CCSD(T)//ωB97X-D3(BJ) run on the gas-phase ion-pair formation e⁻ + RhCl2Br → RhCl2⁺ + Br⁻ + e⁻ (remark: not checked against measurements; a ground state's spin is unsure) finished: minimum energy thermochemically required for the reaction at 0 K = 8.51 eV
ωB97M-V/C-PCM//B3LYP-D4 run on the aqueous cleavage of the In-O bond of In(OH)F(H2O)-OIn(OH)2(H2O) (a cluster model of In2O3) by water, 3 further explicit waters, in pure water, hydrolysis (remark: this method missed its lab check; includes the metal's uptake of water; the metal may hold too few waters; forms with a further bridge, which can be much lower, were left out) finished: Gibbs free energy of the reactant complex relative to the separated reactants at 25 °C = -74.0 kJ/mol, Gibbs free energy of activation for In–O bond cleavage at 25 °C relative to the separated reactants = -20.1 kJ/mol, G(product complex) − G(separated reactants) at 25 °C = -18.1 kJ/mol
r2SCAN on r2SCAN+rVV10 geometries run on densified amorphous SiO2, one Xe atom, at one cell's lowest site, centred 2.68 Å from the nearest atom of the undisturbed glass, closest contact Xe to O 3.12 Å (remark: not checked against measurements; the glass is a bond-switching model) finished: E(host + dissolved gas) − E(host) − E(free gas) = 0.55 eV
ωB97M-V//ωB97X-D3(BJ) run on gas-phase dissociation InMe(OAc)⁻ → InMe + OAc⁻ (remark: not checked against measurements) finished: E_diss at 0 K = 1.51 eV
r2SCAN+rVV10 on rescaled rev-vdW-DF2 geometries run on single zinc solute atom on a substitutional site 1.8 Å below the (100) surface of iridium (remark: the same calculation in rev-vdW-DF2 missed its lab check on pure metals; the real surface reconstructs, unlike this one) finished: reaction energy ΔE for host + Zn(s) → Zn-substituted host + Ir(s) = -0.12 eV, impurity segregation energy, E(this site) − E(same site type 3.8 Å deep) = -0.01 eV
r2SCAN on HSE06 geometries run on rutile germanium dioxide (P42/mnm), complex of a N-for-O substitution and H at an interstitial site, charge +1, spin 1/2, about Cs symmetry, nucleus: O with 3 Ge at 1.88 to 1.91 Å, 2.69 Å from the atom with the most spin, mean of 2 alike (remark: in a test radical the isotropic part was over 25% off the all-electron value) finished: isotropic hyperfine interaction with the oxygen-17 nucleus = -1.94 MHz, uniaxial hyperfine constant b of the oxygen-17 nucleus (A∥ = a + 2b) = -2.89 MHz
r2SCAN+rVV10 run on Cu2O(100) with bridging OH at an areal density of 5.6/nm², standing in for copper's native oxide, reaction Hf(MeCp)2Me(OMe) → Hf(MeCp)2(OMe)* + Me* (Hf(MeCp)2Me(OMe) = methoxo(methyl)bis(methylcyclopentadienyl)hafnium), supercell area of 1.43 nm² finished: Bader atomic charge of the Cu atom taking part in the reaction, at the transition state = 0.63 e, Bader atomic charge of the O atom taking part in the reaction, at the transition state = -1.23 e, Bader atomic charge of the Hf atom taking part in the reaction, at the transition state = 2.34 e, Bader atomic charge of the C atom taking part in the reaction, at the transition state = -0.51 e
LAK on r2SCAN geometries run on InGaZnO4 in the amorphous phase, O atom (bonded to 1 Ga and 3 Zn; 3.40 Å from the defect) at an O vacancy (charge 0; the missing O was bonded to 3 In and 1 Zn; nearest metals In at 1.5 Å, In at 2.0 Å, In at 2.4 Å, Zn at 2.5 Å and Zn at 3.1 Å) (remark: such values missed their lab check; a learned potential made the glass) finished: NQCC C_Q for ¹⁷O = -1.98 MHz
r2SCAN+rVV10//rev-vdW-DF2 run on reaction Ru(chd)* + O* → Ru(cyclo[CH2CHCHCHCHCH])* + OH* on Ru(10-11), chd: 1,3-cyclohexadiene (remark: the same calculation in rev-vdW-DF2 missed its lab check) finished: ETS − EIS, with the reactants adsorbed separately as the initial state = 1.32 eV
DFT-r2SCAN run on interstitial hydrogen in amorphous indium gallium zinc oxide (In:Ga:Zn = 2:1:2), 161-atom model no. 4 (remark: a learned potential made the glass; not checked against measurements; the RPA puts such levels lower in energy; corrected for the glass's own relaxation) finished: energy below the CB edge at which the formation energies of the most stable +1 site and the most stable -1 site cross (hydride only for charge -1) = -1.30 eV, (+1/-1) charge transition level below the conduction band minimum, between the most stable site of each charge state = -0.96 eV
transition-state theory on r2SCAN-D4//PBE0-D3(BJ) run on the gas-phase reaction Al(OMe)3 → AlH(OMe)2 + HCHO (remark: not checked against measurements; the saddle lies below the separated products) finished: log10[k∞(200 °C)/s⁻¹] = -7.4, log10[k∞(300 °C)/s⁻¹] = -3.7, log10[k∞(400 °C)/s⁻¹] = -1.1
ωB97M-V//ωB97X-D3(BJ) run on AlCl2⁻ formation through loss of neutral OH in DEA to gaseous AlCl2(OH) (remark: not checked against measurements) finished: minimum energy thermochemically required for the reaction at 0 K = 3.03 eV
r2SCAN on r2SCAN+rVV10 geometries run on bare NiAl(110), O atom (bonded to 2 Al and Ni of the surface) of reacted N2O (split into N2 (on Ni) and O (on Al and Ni)), coverage 1.08 per nm² (remark: other products may be lower) finished: ground-state QTAIM charge of O = -1.52 e, q_Bader(O) with the core hole (hole charge included) = -0.96 e, adsorbate Bader electron gain in the core-hole state (overstates charge transfer) = 0.47
rev-vdW-DF2 run on clean tungsten (110) surface, ordered monolayer of the phosphonic acid C8H19O3P (R-PO(OH)2 → RPO3* + H2, R = octyl), 4.72 molecules per square nanometre, with 1 in the computational cell finished: gauche defect count of the molecular tails = 0 per cell, avg. no. of bonds to substrate = 3 per molecule, average O–W bond length (molecule–surface) = 2.05 Å
DFT-r2SCAN run on TiN (Fm-3m), Cu migration by the vacancy mechanism, on N's site, paired with a vacancy of N (remark: not checked against measurements; activation energies built on it missed their lab check) finished: Em (3D) = 2.89 eV, maximum saddle-point energy of the dopant-moving jumps, with the lowest dopant–vacancy pair as zero = 1.88 eV
DFT-r2SCAN run on a-InZnO (In:Zn = 1:3), O atom (neighbours Zn at 1.94 Å (which has 4 O), Zn at 1.94 Å (3 O), Zn at 1.99 Å (4 O), In at 2.13 Å (5 O); 3.09 Å from the defect) at an O vacancy holding one H (charge -1; as H on metal; the missing O was bonded to 1 In and 3 Zn; nearest metals Zn at 1.5 Å, Zn at 1.8 Å, In at 2.0 Å, Zn at 2.5 Å and Zn at 3.1 Å) (remark: such values missed their lab check; a learned potential made the glass; it may ionize in a larger cell; metals trap two of the electrons, and in HSE06 such forms are almost never as stable as charge +1) finished: NQCC C_Q for ¹⁷O = -1.82 MHz, asymmetry parameter η of the electric field gradient tensor = 0.43